Simulation summary

Mn migration by the vacancy mechanism in Os [P63/mmc] (on Os's site, paired with a vacancy of Os) was studied in PBEsol on r2SCAN geometries, where its local magnetic moment on Mn in the most stable configuration equals 1.61 μ_B.
Mn migration by the interstitial mechanism in Zr [P63/mmc] was studied in r2SCAN meta-GGA, where its local magnetic moment on Mn in the most stable configuration equals 0 μ_B, its defect relaxation volume in the ground state equals 12.8 Å3 and its shortest Mn–Zr interatomic distance in the most stable configuration equals 2.46 Å.